DFT results

Task: estimate the transition-state theory on HSE06-D3(BJ)//r²SCAN+rVV10 with a CCSD(T) cluster correction result for the reaction O-H* + BMe3 → O-BMe2* + CH4 (first ligand exchange) on α-cristobalite SiO2(101) with a single-silanol surface concentration of 4.9 × 10¹⁴ cm⁻² (1.63 nm² cell) (remark: r2SCAN+rVV10 missed its lab check on barriers).
Answer: log10 of the pseudo-first-order rate constant (s⁻¹) for reaction of a free site with the gas at 1 Torr and 100 °C -8.9, log10 of the pseudo-first-order rate constant (s⁻¹) for reaction of a free site with the gas at 1 Torr and 200 °C -7.0, log10 of the pseudo-first-order rate constant (s⁻¹) for reaction of a free site with the gas at 1 Torr and 300 °C -5.8, log10 of the pseudo-first-order rate constant (s⁻¹) for reaction of a free site with the gas at 1 Torr and 400 °C -4.8, base-10 logarithm of the forward reaction rate constant (s⁻¹) from the adsorbed complex at 100 °C -2.6 and base-10 logarithm of the forward reaction rate constant (s⁻¹) from the adsorbed complex at 200 °C 0.3

Task: estimate the r²SCAN result for an O atom (bonded to 3 In and 1 Zn; 3.35 Å from the defect) at interstitial H (charge -1; as H on metal; nearest metals Zn at 1.6 Å, Zn at 1.7 Å, Zn at 3.0 Å, Ga at 3.1 Å and Zn at 3.2 Å) in InGaZnO4 (amorphous) (remark: such values missed their lab check; a learned potential made the glass; usually not the lowest form at this charge).
Answer: oxygen-17 quadrupolar coupling C_Q 2.63 MHz and ηQ 0.69